{"compound": "hexagonal molybdenum phosphide (11-20) surface", "system": "4.8 Å film", "method": "PBEsol", "density of states N(E) averaged over approximately E_F ± 0.2 eV [states/eV per atom]": 0.419}
{"compound": "β-iron monoboride (001) surface", "space_group": "Pnma", "system": "8.0 Å film", "method": "PW91", "density of states N(E) averaged over approximately E_F ± 0.2 eV [states/eV per atom]": 0.693, "near-E_F spin polarization [%]": -39.23, "largest atomic spin magnetic moment [μ_B]": 1.910}
{"compound": "ordered BiSbSe1.5Te1.5", "space_group": "Cm", "method": "PET-MAD-S 1.6 (machine-learned potential)", "average volume per atom [Å³/atom]": 33.0}
{"compound": "A15 GaMo3", "system": "neutral gallium vacancy defect, 32-atom cell, Ga-rich", "method": "LAK", "remark": "doubtful: it includes the strain energy of another functional's geometry", "E_f [eV]": 3.42}
{"compound": "In2GaAlSb4", "space_group": "P-4m2", "system": "neutral Ga-on-Sb antisite (next to 2 Ga and 2 In), 32-atom cell, from the pure elements", "method": "PET-OMat-S (machine-learned potential)", "E_f [eV]": 0.99}
{"compound": "TiHf2C3 (001) surface", "space_group": "Immm", "system": "19.1 Å film", "method": "PBEsol", "mean nearest-neighbour distance [angstrom]": 2.202, "distance between the top and bottom atomic planes of the slab [angstrom]": 17.29, "shortest interatomic distance d_min [angstrom]": 2.131}
{"compound": "RbBSe3 (001) surface", "space_group": "P21/c", "system": "8.9 Å film", "method": "r2SCAN", "calculated band gap E_g [eV]": 1.96}
{"compound": "YLuO3", "space_group": "R3c", "method": "PBEsol", "remark": "doubtful", "calculated band gap E_g [eV]": 4.23}